First-principles data

monoclinic HfO2 [P21/c], S on O's site next to Sc on Hf's site, charge -1, on the O site with 3 Hf at 2.04 to 2.14 Å; r²SCAN (remark: such values missed their lab check); O 1s BE shift vs. defect-free bulk in the initial-state approximation (single atom 3.4 Å from the defect centre, higher-valued of 2 environments at this distance) -0.15 eV; O 1s XPS binding energy shift from the pristine host (initial-state approximation, one atom 3.5 Å away from the defect center) -0.27 eV; O 1s XPS binding energy shift from the pristine host (initial-state approximation, one atom 3.8 Å away from the defect center) -0.17 eV; O 1s XPS binding energy shift from the pristine host (initial-state approximation, one atom 3.9 Å away from the defect center) -0.30 eV; O 1s XPS binding energy shift from the pristine host (initial-state approximation, one atom 4.8 Å away from the defect center) -0.30 eV